First-principles data

* orthorhombic silicon diselenide: HSE06@PBE calculated energy gap 2.6 eV [experiment: SiSe2 (phase not stated): band gap 2.4 eV]
* Al1 Hf2 K1 O1 S5 in Amm2, No. 38: DFT (PBE) (remark: doubtful) conduction-band effective mass 0.61 m_e
* Al6N5P in P3m1: DFT (PBEsol) volume 12 Å3/atom
* Al1 Hf3 Nb1 Si3 in Pm, No. 6: PET-OMAD-S (machine-learned potential) volume 17 Å3/atom
* Ge2 Pd2 Sr1 in I4/mmm, No. 139, at 8 GPa: DFT-LDA volume 18 Å3/atom
* shandite Co₃Sn₂S₂, (0001)-plane biaxial strain: +0.5%: HSE06 hybrid DFT magnetic moment 0.1 μB per atom [experiment: unstrained Co3Sn2S2 (shandite, R-3m): saturation moment per atom 0.13 μB]
* double perovskite Ba₂ZnOsO₆: MACE-MPA-0 (machine-learned potential) volume 14 Å3/atom
* Cu1 Mg1 O2 in R3̄m, No. 166: DFT (PBEsol) density of states at the Fermi energy 0.929 states/eV per atom, avg. Fermi velocity vF 1.281 10⁵ m/s, spin polarisation of the electronic states near the Fermi level -100 %, largest on-site spin moment 0.613 μB